Computed values

rev-vdW-DF2 predicts that Mg substituting for one Si atom in the top layer of the Ni/Si-terminated NiSi(010) surface (cell edges b₀ < a₀ < c₀) has a height h of Mg above the top atoms of the bare surface of 0.42 Å, a distance of Mg from the ideal lattice position of 0.57 Å, a shortest Mg–Ni distance of 2.58 Å, a shortest Mg–Si distance of 2.90 Å, a q<sub>Bader</sub>(Mg) of 1.35 e and a maximum displacement of the host atoms of 0.14 Å.